First-principles data

When the (010) surface plane of PtNi₃Si₄ in P2₁/m, monoclinic (film thickness 5.1 Å) is calculated with DFT-r2SCAN, the surface energy is 1.82 J/m². When the (100) surface plane of SrIrCoSi₂ in I4̄m2, tetragonal (film thickness 4.0 Å) is calculated with optB88-vdW (remark: doubtful: it includes the strain energy of another functional's geometry), the surface energy is 1.80 J/m². We ran PET-OMAD-S (machine-learned potential) on the (100) surface plane of HfGeS in P4/nmm, tetragonal (film thickness 3.6 Å) and found that its surface energy is 0.94 J/m². When the (001) surface plane of WRh₄Pt₄ in I4/mmm, tetragonal (film thickness 3.9 Å) is calculated with DFT (LDA) (remark: doubtful: it includes the strain energy of another functional's geometry), the surface energy is 3.10 J/m². When the (100) surface plane of AuAsO₃ in C2/m, monoclinic (film thickness 9.7 Å) is calculated with DFT (LDA) (remark: doubtful: it includes the strain energy of another functional's geometry), the surface energy is 0.99 J/m². We ran PET-OMat-S (machine-learned potential) on the (010) surface of In2ZrTe3 in C2/m (6.4 Å film) and found that its surface energy is 0.49 J/m². We ran DFT-HSE06 on the (010) surface plane of Rb₄Hg₂O in C2/m, monoclinic (film thickness 8.5 Å) (remark: doubtful: it includes the strain energy of another functional's geometry) and found that its surface energy is 0.12 J/m². We ran DFT-HSE06 on the (100) surface of AuAsTe in C2/m (11.5 Å film) (remark: doubtful: it includes the strain energy of another functional's geometry) and found that its surface energy is 0.28 J/m². We ran DFT-PBEsol on the (112̄0) surface plane of Hf₂CN₄ in P3̄m1, trigonal (film thickness 8.8 Å) and found that its surface energy is 1.45 J/m². When the (100) surface plane of V₆Mo in C2/m, monoclinic (film thickness 17.8 Å) is calculated with PET-MAD-S 1.6 (machine-learned potential), the surface energy is 3.13 J/m². When the (110) surface plane of NiAl₄ in I4/mmm, tetragonal (film thickness 3.9 Å) is calculated with DFT-r2SCAN, the surface energy is 1.47 J/m². When the (101̄0) surface plane of Ni₆Ge₂Si in P6̄2m, hexagonal (film thickness 5.6 Å) is calculated with DFT-r2SCAN (remark: doubtful: it includes the strain energy of another functional's geometry), the surface energy is 1.85 J/m². When the (100) surface plane of PdPtGe in I4̄m2, tetragonal (film thickness 6.0 Å) is calculated with DFT-PBEsol, the surface energy is 1.37 J/m². We ran HSEsol on the (100) surface plane of SrTiNiAs₂ in I4̄m2, tetragonal (film thickness 3.9 Å) (remark: doubtful: it includes the strain energy of another functional's geometry) and found that its surface energy is 1.07 J/m². We ran optPBE-vdW on the (100) surface plane of CaBe2Ge2-type CeNi₂As₂ (film thickness 4.2 Å) (remark: doubtful: it includes the strain energy of another functional's geometry) and found that its surface energy is 0.96 J/m². We ran SevenNet-0 (machine-learned potential) on the (112̄0) surface plane of Ni₂AuSn₄ in R3̄m, rhombohedral (film thickness 8.4 Å) and found that its surface energy is 0.58 J/m².